K₂BaTe₂ in #164 by DFT (r2SCAN) → formation enthalpy -1.54 eV atom⁻¹
cubic rubidium calcium fluoride by r2SCAN0 → magnetic moment 0.00 μ_B/atom
PbSnSe₂ in #31 by r2SCANh → magnetic moment 0.00 μ_B/atom
RbTlBr3 in C2/m by r2SCAN+rVV10 → density ρ 4.65 g cm⁻³, energy above the lowest-energy combination of other phases 112 meV/atom, E_coh 2.67 eV atom⁻¹
K2PtAs2 in Cmcm by r2SCAN+rVV10 → calculated band gap 0.30 eV
Ni5Sb in R32 by DFT (r2SCAN) → volume 11.9 Å3/atom
MnFeB in #127 by DFT (r2SCAN) → formation enthalpy -0.23 eV atom⁻¹
WC-type CrC in P-6m2 by DFT (r2SCAN) → shear modulus 256 GPa, Young's modulus E 622 GPa
CoMn₂O₅(OH) in #31 by r2SCAN+rVV10 → volume 8.2 Å3/atom
DyO(OH) in #113 by hybrid DFT (HSE06) (remark: 4f levels left out) → calculated band gap 6.73 eV
La₃Cu₃Sb₄ in #220 by DFT (PBE) → formation enthalpy -0.84 eV atom⁻¹
Sc₂Be₃C₃ in #194 by DFT (PBE) → bulk elastic modulus 170 GPa
Tl4BaSnTe4 in P2/m by r2SCAN+rVV10 → density ρ 7.37 g cm⁻³, energy above the lowest-energy combination of other phases 35 meV/atom, E_coh 3.17 eV atom⁻¹
MnFe₃CoB₅ in #11 by DFT (r2SCAN) → density ρ 6.93 g cm⁻³, energy above the lowest-energy combination of other phases 29 meV/atom, E_coh 5.58 eV atom⁻¹, total DOS at the Fermi energy 0.42 per eV per atom
LiTiNiAl in #216 by DFT (PBE) → density ρ 4.45 g cm⁻³, energy above the lowest-energy combination of other phases -47 meV/atom, E_coh 4.24 eV atom⁻¹
EuHfP₂ in #166 by DFT (r2SCAN) → volume 21.4 Å3/atom